DFT results

compound & case & method & remark & energy of the vertical +2 → +3 charge transition level measured from the valence band edge of amorphous InGaZnO₄ [eV] & E_relax after vertical transition (+2 → +3) [eV] & ΔQ (+3/+2) [amu^½ Å] \\
\hline
interstitial Ga near the interface of amorphous SiO2 on amorphous InGaZnO4 (model 2) & 0.9 Å into the amorphous InGaZnO4 from interface 2, bonded to 5 O at charge +3, bonded to 3 O + 1 Si at charge +1 & HSE & one site in one model; one charge is only metastable; not converged with the cell's size; an unsure charge correction; its depth differs with its charge; this method missed its lab check; includes rebonding & 1.18 & 3.60 & 38.3 \\